Computed values

## Mg2Y2Cu [C2/c, no. 15]
SG4 results
density of states within about 0.4 eV of the Fermi level: 0.886 states/eV per atom

## TaNiTe2 [Pmna, no. 53]
r²SCAN+D3(BJ) results
density of states within about 0.4 eV of the Fermi level: 0.431 states/eV per atom

## Zr5C3N2 [C2/m, no. 12]
HSEsol results
density of states within about 0.4 eV of the Fermi level: 0.192 states/eV per atom

## MgSc14Hf [P4/mmm, no. 123], neutral Sc self-interstitial, 32-site supercell
DFT (PBEsol) results
density of states within about 0.4 eV of the Fermi level: 1.517 states/eV per atom

## Al8Ge [I4/mmm, no. 139], Zn-for-Al substitution (next to 11 Al and 1 Ge), 1 out of 24
HSE06 hybrid DFT results
density of states within about 0.4 eV of the Fermi level: 0.336 states/eV per atom

## Ga4Fe4N [I4/mmm, no. 139]
r2SCAN meta-GGA results
density of states within about 0.4 eV of the Fermi level: 0.695 states/eV per atom
spin polarisation near the Fermi level: -42.98 %
largest spin moment on one atom: 2.241 μB

## Ti2Ag [I4/mmm, no. 139], Na-for-Ag substitution, 20% Na-doped
DFT (PBEsol) results
density of states within about 0.4 eV of the Fermi level: 0.839 states/eV per atom

## Ti3VO6 [Pm, no. 6], Mn-for-Ti substitution (site 2 of 3), 1 out of 9
r2SCAN meta-GGA results
remark: doubtful
density of states within about 0.4 eV of the Fermi level: 0.336 states/eV per atom
spin polarisation near the Fermi level: -24.84 %
net spin moment of the cell: 6.06 μB
largest spin moment on one atom: 4.136 μB

## Sr2TiTaO6 [Fm-3m, no. 225], La-for-Sr substitution, 1 out of 8
r²SCAN+SOC results
density of states within about 0.4 eV of the Fermi level: 0.248 states/eV per atom

## Y10In3Te3 [P-62m, no. 189]
HSE06 hybrid DFT results
density of states within about 0.4 eV of the Fermi level: 0.570 states/eV per atom

## Ti5NiSb3 [P63/mcm], Zr substituting for Ti (8-fold site), 1 in 20
HSE06 hybrid DFT results
density of states within about 0.4 eV of the Fermi level: 0.458 states/eV per atom

## AuCu3Sn4 [P-3m1, no. 164]
DFT (PBEsol) results
density of states within about 0.4 eV of the Fermi level: 0.336 states/eV per atom

## SrRh6SbAs3 [P-6m2, no. 187], neutral Sr self-interstitial, 33-site supercell
DFT (PBEsol) results
density of states within about 0.4 eV of the Fermi level: 0.473 states/eV per atom

## Fe3Si [Fm-3m, no. 225], Ru-for-Si substitution, 1 out of 8
DFT (PBEsol) results
density of states within about 0.4 eV of the Fermi level: 0.971 states/eV per atom
spin polarisation near the Fermi level: 16.01 %
net spin moment of the cell: 40.82 μB
largest spin moment on one atom: 2.485 μB

## TaNbRu4Rh2 [Pmm2]
HSE06 hybrid DFT results
density of states within about 0.4 eV of the Fermi level: 0.701 states/eV per atom

## Ca2Mg9La [C2/m], Cu substituting for Mg (site 3 of 3), 1 in 27
DFT (PBEsol) results
density of states within about 0.4 eV of the Fermi level: 0.684 states/eV per atom

## A15 Nb3Ge, Na-for-Ge substitution, 1 out of 8
r2SCAN meta-GGA results
density of states within about 0.4 eV of the Fermi level: 1.005 states/eV per atom

## Y2RuPt3Ga4 [P-4m2]
optB88-vdW results
density of states within about 0.4 eV of the Fermi level: 0.515 states/eV per atom

## Be6NiZn [R-3m, no. 166]
r²SCAN+rVV10 results
density of states within about 0.4 eV of the Fermi level: 0.189 states/eV per atom

## CrB-type MnB, Ni-for-Mn substitution, 1 out of 12
DFT (PBEsol) results
density of states within about 0.4 eV of the Fermi level: 0.649 states/eV per atom
spin polarisation near the Fermi level: 17.57 %
net spin moment of the cell: 17.21 μB
largest spin moment on one atom: 1.737 μB

## BaTa5O8 [P4/m], neutral O vacancy (site 2 of 2), 28-atom cell
HISS results
density of states within about 0.4 eV of the Fermi level: 0.125 states/eV per atom

## AgCu2I4 [P-42m, no. 111], Cd-for-Cu substitution, 1 out of 8
HSE06 hybrid DFT results
density of states within about 0.4 eV of the Fermi level: 0.559 states/eV per atom

## NiAl12 [Im-3, no. 204], neutral Ni vacancy, 52-site supercell
DFT (PBEsol) results
density of states within about 0.4 eV of the Fermi level: 0.400 states/eV per atom

## Ta6WMo5 [C2/m], Ti substituting for Mo (site 3 of 3), 1 in 10
DFT (PBEsol) results
density of states within about 0.4 eV of the Fermi level: 0.816 states/eV per atom